DFT results

According to r2SCAN, AgScPaS4 (space group Imma) has a size of the spin moment per protactinium atom with spin-orbit interaction included of 0.80 μ_B.
According to r2SCAN+U, PbMnNpO5 (space group P-1) has a principal EFG component V_zz at the Pb site of -18.9 ×10²¹ V/m², an electric field gradient asymmetry η at the lead nucleus of 0.58, a principal EFG component V_zz at the Mn site of -3.00 ×10²¹ V/m², an electric field gradient asymmetry η at the manganese nucleus of 0.78, a modulus of the manganese nuclear quadrupole coupling e²Qq/h of 24.0 MHz and a frequency of the uppermost Mn NQR line of 6.57 MHz.
At the r2SCAN level, Pd2Cu3Ag2 (space group C2/m, #12) shows a (ρλ)_max (worst transport axis) of 14.6 ×10⁻¹⁶ Ω m².
At the r2SCAN level, MoRu2 (space group C2/m, #12) shows a mean atoms-in-molecules (AIM) charge on Mo of 0.65 e and a mean atoms-in-molecules (AIM) charge on Ru of -0.32 e.